DFT results

1. dissociation of adsorbed CH3CH2I into adsorbed CH3CHI and H on Ru(0001) with 1.3 preadsorbed ethylbenzene molecules per nm², 1.59 nm² cell, PhEt: ethylbenzene: optB88-vdW//rev-vdW-DF2 (remark: the same calculation in rev-vdW-DF2 missed its lab check on clean surfaces' barriers; the clean surface's cell may differ in width; the clean surface's value is doubtful; further bonds break past the saddle; the top lies below the separated reactants or products) energy of the transition state less that on the clean surface, both relative to the gas 0.91 eV